Simulation summary

Within LDA on r2SCAN+rVV10 geometries, a vacuum-separated HfO2 (-111) slab containing 6 cation layers and constructed from the monoclinic structure (space group P21/c) (bare, defects per 44 Å²: 1 Ca on Hf and 1 V_O, dopant position: middle layers) (remark: not checked against measurements) is found to have a solution energy (taking up rock-salt CaO and giving off monoclinic HfO2) of 1.643 eV per Ca and a magnitude of the dopant-induced change in the vacuum potential step across the slab of 0.13 eV.